| formula | symmetry | system | functional | result |
|---|---|---|---|---|
| Pb3Zr5Sb | P63/mcm | neutral Zr-site vacancy (7-fold site), 36-atom supercell | HISS | density of states N(E) averaged over approximately E_F ± 0.4 eV 0.437 states/eV per atom |
| In2CuS2Se2 | C2 | neutral antisite Se on the Cu sublattice, 35-atom supercell | HSE03 | density of states N(E) averaged over approximately E_F ± 0.4 eV 0.421 states/eV per atom |
| RuNiCaGe2 | I-4m2 | (100)-oriented surface, 6.0-Å-thick slab | vdW-DF3-opt2 | calculated bandgap 0.00 eV |
| Al3PtY3Si2 | P-62m | (10-10)-oriented surface, 5.9-Å-thick slab | HSE06 | WF 3.20 eV |